DFT results

According to DFT-PBEsol, antipolar orthorhombic (Pbca) HfO2 with S on 3.12% of the anion sites (stress-free, Hf32O62S2 cell) (remark: not checked against measurements) has a relative energy (polar Pca2_1 phase = 0) of -23.6 meV per formula unit.
At the DFT-r2SCAN level, tetragonal HfO2:Ba,Mo (P42/nmc, 6.25% Ba and 6.25% Mo relative to all cations) (stress-free, one quasi-random Hf28Ba2Mo2O64 cell) (remark: the same calculation in r2SCAN+rVV10 missed its lab check; the tetragonal cell is distorted, and is tetragonal only on average) shows a relative energy (polar Pca2_1 phase = 0) of -14.4 meV per formula unit.